DFT results

Calculations on CdAlGeAs3 (space group I-4) with r2SCAN+rVV10 yield a formation energy of -0.28 eV per atom.